Formula  Symmetry  System  Functional  Remark  Result
NH₂/H-terminated AlN(101̄0) (one NH₂ on each top-layer Al, one H on each top-layer N)  -  C atom (in C2H6Al; bonded to 3 H and Al; one of 2 alike) of the adsorbed product of the step N-H* + AlMe3 → N-AlMe2* + CH4, surface concentration Γ = 1.08 nm⁻²  PBEsol ΔSCF on r2SCAN+rVV10 geometries  not checked against measurements; the product may have lower forms  C 1s BE shift from the vapor-phase AlMe3 value for C with bonds to 3 H and Al -1.76 eV
SiO₂(101) (α-cristobalite, single SiOH: 4.9 nm⁻²)  -  C atom (in C10H26HfN3; bonded to 3 H and C; one of 5 alike) of the adsorbed product of the step O-Hf(NEt2)3* → O-Hf(NHEt)(NEt2)2* + CH2=CH2 (earlier: Hf(NEt2)4 binds at O-H and loses NEt2 as HNEt2), surface concentration Γ = 0.61 nm⁻²  HSE06 ΔSCF on r2SCAN+rVV10 geometries  not checked against measurements; the product may have lower forms  core-level C 1s binding-energy shift (relative to C bonded to 3 H and C in gaseous Hf(NEt2)4) -0.07 eV
W(110) (clean surface)  -  C atom (in CH3; bonded to 3 H, and to 3 W of the surface) of reacted AlMe2(OiPr) (split into C4H10AlO (on W) and CH3 (on W)), surface concentration Γ = 0.88 nm⁻²  RPBE ΔSCF on r2SCAN+rVV10 geometries  not checked against measurements; other products may be lower  C 1s binding energy plus adsorbate-free surface work function, minus the 1s binding energy of C bonded to 3 H and Al in gaseous dimethylaluminium isopropoxide -0.38 eV
Cu(111) (clean surface)  -  C atom (bonded to 3 H and C) of intact adsorbed EtI, surface concentration Γ = 1.14 nm⁻²  PBEsol ΔSCF on r2SCAN+rVV10 geometries  not checked against measurements  core-level C 1s binding-energy shift (relative to C bonded to 3 H and C in gaseous EtI, after adding the adsorbate-free surface's work function) -1.18 eV
bare NiSi(010), in the setting Pnma, whose b is the shortest axis  -  C atom (in C6H18N3Si; bonded to 3 H and N; one of 6 alike) of reacted SiH(NMe2)3 (split into C6H18N3Si (on Si) and H (on Ni)), coverage 0.89 per nm²  PBEsol ΔSCF on r2SCAN+rVV10 geometries  not checked against measurements; the thin slab distorts; the surface is metastable, as it has a lower form; other products may be lower; the hole is probably overscreened in this small cell  C 1s XPS chemical shift vs. gas-phase SiH[N(CH3)2]3 (C bonded to 3 H and N) after adding the surface's pre-adsorption work function -0.45 eV
0.5 ML O(3-fold hollow)/Mo(110)-(2×1)  -  C atom (in C2H6Ga; bonded to 3 H and Ga; one of 2 alike) of reacted GaMe3 (split into C2H6Ga (on O) and CH3 (on Mo)), surface concentration Γ = 0.89 nm⁻²  r2SCAN ΔSCF on r2SCAN+rVV10 geometries  not checked against measurements; other products may be lower  C 1s XPS chemical shift vs. gas-phase Ga(CH3)3 (C bonded to 3 H and Ga) after adding the surface's pre-adsorption work function -0.58 eV; initial-state part of the C 1s shift (relative to C bonded to 3 H and Ga in gaseous GaMe3, after adding the adsorbate-free surface's work function) 1.26 eV; final-state (screening) part of the C 1s shift (relative to C bonded to 3 H and Ga in gaseous GaMe3, after adding the adsorbate-free surface's work function) -1.84 eV
(2×2)-O_hcp/Ru(0001) at θ_O = 0.25  -  C atom (in C2H6N; bonded to 3 H and N; C-N 1.47 Å) of the adsorbed product of the step Hf(NMe2)4 → Hf(NMe2)3* + NMe2*, surface concentration Γ = 0.99 nm⁻²  r2SCAN ΔSCF on r2SCAN+rVV10 geometries  not checked against measurements; the product may have lower forms  BE(C 1s) + Φ(adsorbate-free surface) − BE(C 1s, C bonded to 3 H and N in Hf(NMe2)4 gas) -0.53 eV; C 1s core-level shift in the initial-state approximation, referenced to C bonded to 3 H and N in gaseous tetrakis(dimethylamido)hafnium and vacuum-aligned by adding the adsorbate-free surface's work function 1.65 eV; final-state (screening) part of the C 1s shift (relative to C bonded to 3 H and N in gaseous Hf(NMe2)4, after adding the adsorbate-free surface's work function) -2.18 eV
hydroxylated m-HfO₂(1̄11) with terminal and bridging OH coverages of 2.3 and 2.3 nm⁻²  -  C atom (in C3H9HfNO; bonded to 3 H and C) of the adsorbed product of the step (O)2Hf(NEtMe)2* + H2O → (O)2Hf(NEtMe)(OH)* + HNEtMe (earlier: Hf(NEtMe)4 binds at O-H and loses NEtMe as HNEtMe, then the grafted group loses NEtMe as HNEtMe to another O-H), surface concentration Γ = 0.76 nm⁻²  HSE06 ΔSCF on r2SCAN+rVV10 geometries  not checked against measurements; the product may have lower forms  C 1s BE shift referenced to C attached to 3 H and one C in TEMAHf vapor 0.07 eV
β-silicon nitride  P6₃/m  C atom occupying a Si lattice site adjacent to a C atom occupying a N lattice site, charge -1, on the N site with 3 Si at 1.73 to 1.74 Å, atom: C with 1 C at 1.37 Å and 2 N at 1.46 Å, part of the defect  r2SCAN ΔSCF  such values missed their lab check  ΔEB(C 1s) relative to C_Si (q = 0) -2.77 eV; initial-state component of the C 1s XPS chemical shift, referenced to carbon substituting for silicon in the 0 charge state -2.57 eV; final-state screening term in ΔEB(C 1s) relative to C_Si(q = 0) -0.20 eV
amorphous InGaZnO₄ surface with OH at an areal density of 6.9 nm⁻²  -  C atom (in C6H15O3Si; bonded to 3 H and C; one of 3 alike) of the adsorbed product of the step O-H* + Si(OEt)4 → O-Si(OEt)3* + EtOH, surface concentration Γ = 0.86 nm⁻²  HSE06 ΔSCF on r2SCAN+rVV10 geometries  not checked against measurements; one small patch, and a learned potential made the glass; the surface is metastable, as it has a lower form; the product may have lower forms  core-level C 1s binding-energy shift (relative to C bonded to 3 H and C in gaseous Si(OEt)4) -0.68 eV
clean RuAl(110) surface  -  C atom (in CH3; bonded to 3 H, and to Al and 2 Ru of the surface) of reacted Pt(MeCp)Me3 (split into C8H12Pt (on Al and Ru), CH3 (on Al and Ru) and H (on Ru)), surface concentration Γ = 1.00 nm⁻²  r2SCAN ΔSCF on r2SCAN+rVV10 geometries  not checked against measurements; other products may be lower  C 1s binding energy shift relative to C bonded to 3 H and Pt in gas-phase MeCpPtMe3, with the work function of the adsorbate-free surface added -0.42 eV; initial-state part of the C 1s shift (relative to C bonded to 3 H and Pt in gaseous Pt(MeCp)Me3, after adding the adsorbate-free surface's work function) 2.16 eV; final-state (screening) part of the C 1s shift (relative to C bonded to 3 H and Pt in gaseous Pt(MeCp)Me3, after adding the adsorbate-free surface's work function) -2.58 eV
pristine p(2×2)-reconstructed Si(100) with buckled dimers  -  C atom (bonded to H, 2 C and Mg; one of 4 alike) of intact adsorbed MgCp2, surface concentration Γ = 0.85 nm⁻²  HSE06 ΔSCF on r2SCAN+rVV10 geometries  not checked against measurements; partly dissociated, with a bond stretched by over 18%; less sure, as electrons probably drifted into a level that the hole pulls down  C 1s core-level shift with respect to C bound to H, 2 C and Mg in gas-phase magnesocene -0.07 eV
Ir(111) (clean surface)  -  C atom (bonded to 2 H, C and S) of intact adsorbed BuSH, surface concentration Γ = 0.98 nm⁻²  RPBE ΔSCF on r2SCAN+rVV10 geometries  not checked against measurements  core-level C 1s binding-energy shift (relative to C bonded to 2 H, C and S in gaseous BuSH, after adding the adsorbate-free surface's work function) -1.06 eV
4H-silicon carbide  -  B atom occupying a C lattice site, 4H polytype, charge -1, on the C site with 4 Si at 1.89 Å, atom: C with 4 Si at 1.86 to 1.90 Å, 3.1 Å from the defect  r2SCAN ΔSCF  such values missed their lab check  C 1s XPS chemical shift vs. the equivalent site in the defect-free crystal -0.51 eV; C 1s BE shift referenced to the mean over C sites in the pristine host -0.48 eV; initial-state contribution to the C 1s core-level shift relative to the same site in the perfect crystal -0.49 eV; core-hole screening component of the carbon 1s XPS chemical shift vs. the same crystallographic site in the defect-free crystal -0.02 eV
fully oxygen-covered TiN(111), with the O adatoms extending the N sublattice and a third of them carrying H  -  C atom (in C4H12N, which has no bond to the surface; bonded to 3 H and C) of reacted BuNH2 (turned into C4H12N (with H from the slab, with no bond to the surface)), surface concentration Γ = 1.08 nm⁻²  RPBE ΔSCF on r2SCAN+rVV10 geometries  not checked against measurements; an idealized termination; other products may be lower; the hole is probably overscreened in this small cell; a charge-transfer final state, so the main line may lie higher  core-level C 1s binding-energy shift (relative to C bonded to 3 H and C in gaseous BuNH2, after adding the adsorbate-free surface's work function) -1.03 eV
a-Al₂O₃ with F coverage of 7.2 nm⁻²  -  C atom (bonded to 3 H and C) of intact adsorbed EtOH, surface concentration Γ = 0.90 nm⁻²  HSE06 ΔSCF on r2SCAN+rVV10 geometries  not checked against measurements; one small patch, and a learned potential made the glass; the surface is metastable, as it has a lower form  core-level C 1s binding-energy shift (relative to C bonded to 3 H and C in gaseous EtOH) 0.88 eV